Crystal  Space group  Case  Functional  Density of electronic states g(E) within roughly 0.4 eV on either side of the Fermi level [states/eV per atom]
La2SbBr2  P-3m1  -  vdW-DF2  0.553
Ir$_{4}$YCa  F-43m, #216  neutral hydrogen at an interstitial site, 24-atom cell  LDA  0.758